amorphous Ga-Zn-O with Ga:Zn = 1:5, O atom (bonded to 1 Ga and 3 Zn at 1.84 to 2.14 Å) (the higher in coupling of 2 such), quenched, defect-free, sample ID 3 | DFT (r2SCAN) (remark: such values missed their lab check; a learned potential made the glass) | ¹⁷O quadrupolar coupling constant C_Q 3.20 MHz | quadrupole asymmetry parameter η 0.36